Fe2InO4 (C2/m, no. 12)
functional: DFT-r2SCAN
bulk modulus K: 171 GPa